DFT results

formula, space group, method, remark, result
tetragonal Zr2Rh, I4/mcm, GGA-PBE, -, formation energy from the elements -0.56 eV per atom
orthorhombic Ho2NiPt7, Pmm2, r²SCAN, 4f moments left out, max. atomic moment 1.28 Bohr magnetons; saturation magnetisation μ_0M_s 0.12 T; magnitude of the spin polarisation of the Fermi-level density of states 14 %; energy change from FM to the most stable non-FM ordering 26 meV per magnetic atom
monoclinic NaLu2HF6, C2/m, HSE, -, V/N 12.7 Å³/atom
orthorhombic CrO2H (chromium oxide hydroxide), Pnnm, r²SCAN, -, elastic shear modulus 123 GPa; Young modulus 312 GPa
Lu4B2O9, P21/c, PBE0, -, calculated band gap E_g 7.30 eV
rhombohedral EuBe3Al2O7, R3m, "r²SCAN+U, with Eu²⁺ and U = 5 eV", -, r2SCAN+U energy of the lowest unoccupied 4f state 12.8 eV; highest filled 4f level in r2SCAN+U 2.2 eV
TiS3, P21/m, GGA-PBE, -, formation energy from the elements -0.98 eV per atom
tetragonal Mn2SeS, P4/nmm, r²SCAN, -, calculated density 4.01 g/cc; ΔE vs. competing phases 66 meV atom⁻¹; cohesive energy per atom 3.95 eV per atom
CaThF6, Cmme, r²SCAN, -, formation energy from the elements -4.31 eV per atom
rhombohedral Hf2GeN2S2, R-3m, GGA-PBE, -, calculated density 7.77 g/cc; cohesive energy per atom 5.98 eV per atom
tetragonal NaBaO, P4/nmm, r²SCAN, -, calculated density 3.92 g/cc; ΔE vs. competing phases 77 meV atom⁻¹; cohesive energy per atom 3.74 eV per atom; density of states at the Fermi level 0.19 per eV per atom
tetragonal YCo2B2C, I4/mmm, GGA-PBE, -, max. atomic moment 0.26 Bohr magnetons; saturation magnetisation μ_0M_s 0.00 T; magnitude of the spin polarisation of the Fermi-level density of states 0.0 %; energy change from FM to the most stable non-FM ordering -1 meV per magnetic atom